DFT results

## silicon (space group Fd-3m) substitutionally doped with oxygen to 3.9×10²⁰ atoms/cm³ (0.781 atomic percent), non-SOC calculation, ordered array of charge-neutral dopants, local symmetry C2v, undoped lattice constants from r2SCAN
r2SCAN meta-GGA results
remark: not checked against measurements
theoretical mean energy of the in-gap impurity band above the valence band maximum: 0.63 eV
theoretical bottom of the impurity band in the band gap, measured from the valence band maximum: 0.51 eV
theoretical upper edge of the in-gap impurity band relative to the VBM: 0.83 eV
in-gap impurity band filling: 0.0 %
O character of the in-gap impurity band: 2 %
total projected weight of the in-gap impurity states on O's neighbors: 43 %

## iridium monosilicide (IrSi) (Pnma), Nb replacing Ir, element-rich limits at μi = μi(pure element) or where a vacancy formation energy reaches zero, other compounds neglected
RPBE on r²SCAN geometries results
remark: not checked against measurements
solution energy of Nb under Ir-rich conditions, relative to bulk Nb: 0.74 eV
solution energy of Nb under Si-rich conditions, relative to bulk Nb: -0.58 eV